First-principles data

Within rev-vdW-DF2, In3Sn5 [Pmmm] is found to have a density of states within about 0.4 eV of the Fermi level of 0.525 states/eV per atom.

Within HSE06, the B_{C} defect (next to 3 Hf and 3 Ti) in Hf₃TiC₂S₂ [P3m1] (1 out of 8) is found to have a density of states within about 0.4 eV of the Fermi level of 0.172 states/eV per atom.

The N_{C} (q = 0) defect (next to 3 Hf and 3 Ta) in Hf₂TaC₂N [P3m1] (54-atom supercell) was studied in HSE06, where its density of states within about 0.4 eV of the Fermi level equals 0.212 states/eV per atom.

Within HSE06, the V_{C} (q = 0) defect (next to 6 Hf) in Hf₃TiC₂N₂ [C2/m] (48-atom supercell) is found to have a density of states within about 0.4 eV of the Fermi level of 0.214 states/eV per atom.

The In_{Pd} defect in TaPd [P4/nmm] (1 out of 16) was studied in r2SCAN, where its density of states within about 0.4 eV of the Fermi level equals 0.647 states/eV per atom.

The Zr_{W} defect in TiTa₆W [Pm3̄] (1 out of 4) was studied in HSE06, where its density of states within about 0.4 eV of the Fermi level equals 0.662 states/eV per atom.

Within PBEsol, Au substituting for Ir in Y2IrRh [Fm-3m] (1 in 8) is found to have a density of states within about 0.4 eV of the Fermi level of 0.432 states/eV per atom.

Within PBEsol, Mo₂Co₅Rh [Amm2] is found to have a density of states within about 0.4 eV of the Fermi level of 0.890 states/eV per atom, a spin polarisation near the Fermi level of -1.16 %, a largest spin moment on one atom of 0.483 μB and an energy of mixing from MoCo3 and MoRh3 in the P63/mmc structure of 25.23 meV/atom.

The Al_{Hf} (q = 0) defect (site 2 of 5) in Hf₁₂ZrAl₃ [P4/mmm] (32-atom supercell) was studied in rMS-RPBEl, where its density of states within about 0.4 eV of the Fermi level equals 0.981 states/eV per atom.

The N_{O} defect (next to 2 Ta) in Ba₂TaRuO₆ [P4/mmm] (1 out of 24) was studied in r2SCAN, where its density of states within about 0.4 eV of the Fermi level equals 0.200 states/eV per atom, its spin polarisation near the Fermi level equals -59.11 %, its net spin moment of the cell equals 5 μB and its largest spin moment on one atom equals 0.805 μB.

Within TASK, Zr substituting for V in corundum-type V2O3 [R-3c] (1 in 16) is found to have a density of states within about 0.4 eV of the Fermi level of 0.557 states/eV per atom, a spin polarisation near the Fermi level of 100 %, a net spin moment of the cell of 31 μB and a largest spin moment on one atom of 2.109 μB.

Sc₃Ni₄Ge₂Si₂ [Immm] was studied in HSE12, where its density of states within about 0.4 eV of the Fermi level equals 0.250 states/eV per atom.